Calculated properties

Si(100)-(2×1) with every dimer capped by one OH and one H, the OH groups aligned on one side of the row, surface Si atom (bonded to H and 2 Si, and to O of the adsorbate; 1.4 Å below the adsorbate-free surface's top heavy atom) beside reacted N2O (split into N2 (with no bond to the surface) and O (on Si)), 0.85 nm⁻² coverage / r2SCAN on r2SCAN+rVV10 geometries (remark: other products may be lower) / Bader charge of Si (ground state): 1.51 e / Bader charge of Si (with the core hole, counting its charge): 0.50 e
bare CoSi2(111), ending in a Si-Co-Si trilayer, surface Si atom (bonded to 3 Co, and to O of the adsorbate; 0.1 Å above the adsorbate-free surface's top heavy atom) beside intact adsorbed SiMe3(OMe), coverage 0.91 per nm² / r2SCAN on r2SCAN+rVV10 geometries / Bader charge of Si (ground state): 0.85 e / Bader charge of Si (with the core hole, counting its charge): 0.05 e
TiN [Fm-3m], Si migration by the interstitial mechanism / r²SCAN / Bader charge of Si (at the transition state): 2.71 e / magnetic moment of Si (at the transition state): 0.0 μB / relaxation volume (at the transition state): 19.9 Å³ / shortest Si-N distance (at the transition state): 1.67 Å / shortest Si-Ti distance (at the transition state): 2.08 Å
dried amorphous SiO2, with strained, exposed Si and 1.4 free OH per nm², surface Si atom (bonded to 3 O, and to Cl of the adsorbate; 1.5 Å below the adsorbate-free surface's top heavy atom) beside reacted Si(nPr)Cl3 (split into C3H7Cl2Si (on O) and Cl (on Si)), coverage 0.69 per nm² / r2SCAN on r2SCAN+rVV10 geometries (remark: one small patch, and a learned potential made the glass; the surface is metastable, as it has a lower form; other products may be lower) / Bader charge of Si (ground state): 3.17 e / Bader charge of Si (with the core hole, counting its charge): 3.25 e
beta-Si3N4 [P63/m], B on Si's site next to C on N's site, charge +2, on the N site with 3 Si at 1.73 Å / r²SCAN / Bader charge of Si (one atom 2.8 Å from the defect's centre): 2.95 e / Bader charge of N (mean over 2 atoms 3.2 Å from the defect's centre): -2.30 e / Bader charge of Si (one atom 3.3 Å from the defect's centre): 3.08 e / Bader charge of Si (mean over 2 atoms 3.5 Å from the defect's centre): 3.07 e / Bader charge of Si (one atom 3.6 Å from the defect's centre): 3.05 e / Bader charge of Si (one atom 3.7 Å from the defect's centre): 3.08 e
4H-SiC [P63mc], F on C's site next to a vacancy of C, 4H polytype, charge -1, on the C site with 4 Si at 1.89 Å, atom: Si with 2 C at 2.19 to 2.20 Å, 3 Si at 2.31 to 2.44 Å and 1 F at 2.58 Å, 1.0 Å from the defect / r²SCAN / Bader charge of Si (ground state): 1.22 e / change in the Bader charge of Si (from the perfect crystal): -1.51 e
elemental rhodium [Fm3̄m], Si replacing Rh at the peak of the γ-surface path for a 1/6[112̄] displacement on (111) / r²SCAN / Bader charge of Si (on the site nearest the fault plane): 0.68 e / distance from Si to its nearest atom (on the site nearest the fault plane): 2.572 Å / Bader charge of Si (far from the fault): 0.66 e / distance from Si to its nearest atom (far from the fault): 2.655 Å / relaxation volume (far from the fault): -1.8 Å³
elemental ruthenium [P6₃/mmc], Si replacing Ru at the peak of the γ-surface path for a 1/3[1̄21̄0] displacement on (101̄0) / r²SCAN / Bader charge of Si (on the site nearest the fault plane): 0.35 e / distance from Si to its nearest atom (on the site nearest the fault plane): 2.506 Å / Bader charge of Si (far from the fault): 0.34 e / distance from Si to its nearest atom (far from the fault): 2.639 Å / relaxation volume (far from the fault): -0.9 Å³